Simulation summary

GeMoSi (space group I4mm), (110) surface plane, 11.5 Å thick film by optB88-vdW (remark: doubtful: it includes the strain energy of another functional's geometry) -> surface formation energy 2.0 J/m^2